Computed values

When zinc on the gallium site near the interface of Al2O3 on cation-terminated In0.5Ga0.5As(001) (interface 1 (cation-terminated upper (001) face of In0.5Ga0.5As under Al2O3), 3.4 Å into In0.5Ga0.5As) is calculated with HISS (remark: one site in one model; shallow levels aren't counted), the charge state with the lowest formation energy at every Fermi level in the In0.5Ga0.5As gap is -1 e.